Simulation summary

Task: estimate the PBEsol result for the (110) face of L21 GdCu$_2$In (9.3 Å thick film).
Answer: magnetic moment 1.8 μB/atom

Task: estimate the vdW-DF-C09 result for trigonal Ni$_3$Au$_2$CuSn$_6$ [P$\bar{3}$1m].
Answer: density of states within about 0.4 eV of the Fermi level 0.440 states/eV per atom

Q: What does r²SCAN give for the (0001) surface of CoCu4 [R-3m] (10.3 Å film)?
A: The work function is 4.9 eV.

Task: estimate the PBEsol result for Pd5Ag2CuAuSn3 [Cm].
Answer: bulk modulus 135 GPa